formula  symmetry  system  functional  remark  surface energy γ [J/m²]
Sc2AsS (11-20) surface  R-3m  5.6 Å thin film  GGA-PBEsol  -  1.36
Ag-Al compound Ag4Al3  Immm  (1 0 0) slab, 6.1 Å thin film  MACE-MPA-0 (machine-learned potential)  -  0.85
RhAl3S6 (rhodium aluminum sulfide)  R-3  (11-20) slab, 9.0 Å thin film  HISS  doubtful: it includes the strain energy of another functional's geometry  0.74
BaFe2Si2 (barium iron silicide)  I4/mmm  (1 0 1) slab, 11.4 Å thin film  PET-OMat-S (machine-learned potential)  -  1.18
CuMoO4-III  P-1  (001) surface, 11.6 Å film  GGA-PBEsol  not the ground state  0.31
Al3As2Sb (0 1 0) surface  Pmn21  12.4 Å thin film  DFT-LDA  -  0.73
Ni2AlP (nickel aluminum phosphide)  P21/c  (0 0 1) slab, 7.8 Å thin film  HISS  doubtful: it includes the strain energy of another functional's geometry  2.15
Mg-Y-Pd-Sn compound MgYPd4Sn2  R-3m  (11-20) slab, 9.2 Å thin film  r2SCAN meta-GGA  -  1.03
Ca2PbSnO6  P21/c  (010) surface, 8.7 Å film  r2SCAN meta-GGA  -  1.30
CaMg4Pd2  P42/mnm  (001) surface, 11.0 Å film  SCAN+rVV10  doubtful: it includes the strain energy of another functional's geometry  1.09
Zr-Al compound Zr4Al  I4/m  (1 1 0) slab, 9.9 Å thin film  r2SCAN meta-GGA  -  2.05
ordered GaP0.6As0.4 (1 0 0) surface  Imm2  5.9 Å thin film  HSE06 hybrid DFT  -  0.83
ZrAuGa  P-6m2  (11-20) surface, 4.3 Å film  PET-MAD-S 1.6 (machine-learned potential)  -  1.53
Ti5In2Sb  I4/mmm  (100) surface, 10.4 Å film  HSE12s  doubtful: it includes the strain energy of another functional's geometry  1.58
CsGaH4 (cesium gallium hydride)  Pnma  (1 0 0) slab, 14.8 Å thin film  PET-OMat-S (machine-learned potential)  doubtful: the cells may differ in a second way, such as a distortion that only some of them made, so their differences needn't come from the stated change  0.10
CoNi2Cu  I4/mmm  (100) surface, 7.0 Å film  GGA-PBEsol  -  2.47
Y2GeAs (0 1 0) surface  Cmcm  11.1 Å thin film  r2SCAN meta-GGA  -  0.85
Pt-Ni compound Pt2Ni5  C2/m  (0 0 1) slab, 11.3 Å thin film  HSE06 hybrid DFT  doubtful: it includes the strain energy of another functional's geometry  1.77
SrLaPt2As2  P-3m1  (11-20) surface, 6.4 Å film  r²SCAN+SOC  doubtful: it includes the strain energy of another functional's geometry  1.15
Ir3Co  Imm2  (100) surface, 5.4 Å film  HSE12s  doubtful: it includes the strain energy of another functional's geometry  3.05
ordered Cd0.5Zn0.5S0.5Se0.5 (0 1 0) surface  Pm  6.0 Å thin film  r2SCAN meta-GGA  -  0.39
ScAgF4 (scandium silver fluoride)  P21/c  (0 1 0) slab, 10.3 Å thin film  HSE06 hybrid DFT  doubtful: it includes the strain energy of another functional's geometry  0.47
LaIr2GeSi  I4mm  (100) surface, 4.1 Å film  vdW-DF3-opt2  doubtful: it includes the strain energy of another functional's geometry  1.82
indium(I) selenide (0001) surface  P63/mmc  5.6 Å thin film  r²SCAN-L  doubtful: it includes the strain energy of another functional's geometry  0.12
cubic titanium trialuminide (1 1 1) surface  -  4.6 Å thin film  r²SCAN+rVV10  doubtful: it includes the strain energy of another functional's geometry  1.53
Pt-Cu-Al compound Pt3CuAl6  P3m1  (11-20) slab, 8.4 Å thin film  r²SCAN+SOC  doubtful: it includes the strain energy of another functional's geometry  1.49
BeP2  C2/c  (001) surface, 7.5 Å film  HSE06 hybrid DFT  -  1.46
ScCoC2  P4/nmm  (100) surface, 15.0 Å film  MS-B86bl  doubtful: it includes the strain energy of another functional's geometry  2.24
CdSn3Te4 (cadmium tin telluride)  P4/mmm  (1 1 0) slab, 12.4 Å thin film  MACE-MPA-0 (machine-learned potential)  -  0.13
Mg-Sc-Cu compound Mg3Sc4Cu  P4/mmm  (1 1 0) slab, 11.5 Å thin film  HSE06 hybrid DFT  doubtful: it includes the strain energy of another functional's geometry  1.21
trinickel boride (1 1 0) surface  I-4  11.8 Å thin film  DFT-LDA  doubtful: it includes the strain energy of another functional's geometry  2.56
aluminum nitride (1 1 0) surface  P42/mnm  16.8 Å thin film  r2SCAN meta-GGA  -  2.60